| crystal | case | method | remark | removal energy (at the easiest site found, with any ligands taken from the surface) [eV] |
|---|---|---|---|---|
| initially bare 4H-SiC(11-20), after adsorbing 18.6 F per nm² | removal of one surface atom as SiF3(g), 1.07 nm² cell | rev-vdW-DF2//r²SCAN+rVV10 | not checked against measurements; a rebuilt layer, which a real surface needn't reach; an upper bound | 3.33 |
| Si(111):F with one F on every top-layer Si atom, plus 6.9 adsorbed F per nm² | removal of one surface atom as SiF3(g), simulation cell with a 1.15 nm² cross-section parallel to the surface | rev-vdW-DF2//r²SCAN+rVV10 | not checked against measurements; a rebuilt layer, which a real surface needn't reach; an upper bound | 2.48 |
| initially bare cubic TaN(100) after substitution of 2.6 N per nm², each by 3 F | removal of one surface atom as TaF(g), simulation cell with a 0.77 nm² cross-section parallel to the surface | rev-vdW-DF2//r²SCAN+rVV10 | not checked against measurements; an upper bound; its electronic state is in doubt; r2SCAN+rVV10's magnetism here may be an artefact; the starting surface has a lower form | 8.19 |
| GaN(0001) after 3.8 HF per nm² adsorb on a surface having three Ga–NH<sub>2</sub> and one Ga–NH<sub>3</sub> per four top-layer Ga atoms | removal of one surface atom as NH3(g), simulation cell with a 1.05 nm² cross-section parallel to the surface | HSE06//r²SCAN+rVV10 | not checked against measurements; an upper bound; the polar slab has an unscreened field | 0.12 |
| initially bare Ag(111), after adsorbing 4.6 Br per nm² | removal of one surface atom as Ag(g), 0.86 nm² cell | r²SCAN+rVV10 | not checked against measurements; an upper bound | 3.53 |
| fluorinated anatase TiO<sub>2</sub>(001) carrying 4.7 atop F per square nanometre, after uptake of 1.6 HF per square nanometre | removal of one surface atom as TiF4(g), simulation cell with a 1.28 nm² cross-section parallel to the surface | RPBE//r²SCAN+rVV10 | not checked against measurements; a rebuilt layer, which a real surface needn't reach; an upper bound | 1.13 |
| rearranged form of fluorinated monoclinic HfO2(-111), with F, after adsorbing 4.6 HF per nm² | removal of one surface atom as H2O(g), 1.31 nm² cell | rev-vdW-DF2//r²SCAN+rVV10 | not checked against measurements; a rebuilt layer, which a real surface needn't reach; an upper bound | 1.10 |